* tetragonal Hf2Ge(1 0 1) (I4/mcm, tetragonal), slab thickness = 4.1 Å: LDA workfunction 3.75 eV
* orthorhombic Ba3Ge4(0 1 0) (Immm, orthorhombic), slab thickness = 10.0 Å: HISS workfunction 3.06 eV
* Sr4ZnIn (P4/mmm), (110) surface, 5.6 Å film: PBEsol workfunction 2.69 eV
* Mo2WTa2S10, free-standing 2D crystal: HSE06 workfunction 6.06 eV
* tetragonal VTi2Ge2(1 0 1) (P4/mbm, tetragonal), slab thickness = 6.2 Å: HSE06 workfunction 4.05 eV
* orthorhombic Pt2KCsO4(0 1 0) (Amm2, orthorhombic), slab thickness = 7.6 Å: r2SCAN workfunction 3.66 eV
* tetragonal Au2RhSc(1 0 0) (I-4m2, tetragonal), slab thickness = 8.1 Å: SG4 workfunction 4.11 eV
* ScMo5 (C2/m), (100) surface, 14.3 Å film: r2SCAN workfunction 3.95 eV
* orthorhombic ScGe3(0 0 1) (Cmcm, orthorhombic), slab thickness = 7.6 Å: LDA workfunction 4.40 eV
* NpSb (Fm-3m), (001) surface, 9.2 Å film: PBEsol workfunction 3.88 eV
* Zr3Fe2Si4, (010) thin film, thickness ≈ 8 Å, indices referred to the ordered cell, Cu substituted for the outermost Fe: HSE06 workfunction 4.36 eV
* trigonal Sn2Ag5Pd(11-20) (P3m1, trigonal), slab thickness = 7.7 Å: r2SCAN workfunction 4.22 eV
* tetragonal WGe2(1 0 1) (I4/mmm, tetragonal), slab thickness = 9.2 Å: TASK workfunction 4.74 eV
* AuSn (Pnma), (010) surface, 10.7 Å film: HSE06 workfunction 4.39 eV
* LaRh4In6 (I-42m), (001) surface, 14.9 Å film: r²SCAN+SOC workfunction 4.15 eV
* tetragonal SnCuSb2(1 1 0) (I-42d, tetragonal), slab thickness = 6.5 Å: LDA workfunction 4.97 eV
* MnPt3Cu (Cmcm), (001) surface, 5.8 Å film: HSE12s (remark: not the ground state) workfunction 4.82 eV
* TaSn2S6 (C2/m), sheet, 1 layer: rVV10 workfunction 5.71 eV
* Ca3IrAl3Si2, (10-10) film, about 12 Å thick (on the ordered crystal's own axes), with Mg for the outermost Ca: BLYP workfunction 3.35 eV
* RhNiP (P4/nmm), (100) surface, 3.5 Å film: r2SCAN workfunction 4.82 eV
* tetragonal Os2PuSi2(1 0 0) (I4/mmm, tetragonal), slab thickness = 6.1 Å: LDA workfunction 4.61 eV
* CaMg3Zn (P21/m), (001) surface, 7.8 Å film: PBEsol workfunction 3.16 eV
* TiBa2Se4, (100) thin film, thickness ≈ 7 Å, indices referred to the ordered cell, Te substituted for the outermost Se: r2SCAN workfunction 4.47 eV
* tetragonal Ga3PdSc4(1 1 0) (P4/mmm, tetragonal), slab thickness = 11.7 Å: r²SCAN+SOC workfunction 3.90 eV
* Ca5AuZn4 (P4/mmm), (110) surface, 7.6 Å film: SG4 workfunction 2.91 eV
* L12 FePd3 (Pm-3m), (311) surface, 6.9 Å film: HSE06 (remark: doubtful: the cells may be in different spin or electronic states, so their differences needn't come from the stated change) workfunction 4.61 eV
* Zr3Rh2NiGa3 (P-62m), (10-10) surface, 12.3 Å film: BEEF-vdW workfunction 3.99 eV
* cubic Al2MnV(1 1 0) (F-43m, cubic), slab thickness = 12.4 Å: r²SCAN+rVV10 (remark: doubtful) workfunction 4.51 eV
* trigonal Mo3W4Nb2(10-10) (P-3m1, trigonal), slab thickness = 7.8 Å: PBEsol workfunction 4.14 eV
* TaIrRh (P63/mmc), (10-10) surface, 15.2 Å film: vdW-DF2 workfunction 3.94 eV
* tetragonal AlAu2(0 0 1) (I4_1/amd, tetragonal), slab thickness = 5.7 Å: LDA (remark: doubtful) workfunction 4.64 eV
* cubic Zr2Hf6N(1 1 1) (Fm-3m, cubic), slab thickness = 5.1 Å: HSE06 workfunction 4.34 eV